We ran HSE06 on CsRbCdF4 [I4mm, No. 107] and found that its calculated least direct gap is 6.98 eV and its calculated band gap with spin-orbit coupling is 6.00 eV.
When Rb2PbSnBi2 [P3m1, No. 156] is calculated with HSE06, the calculated least direct gap is 0.37 eV and the calculated band gap with spin-orbit coupling is 0.00 eV.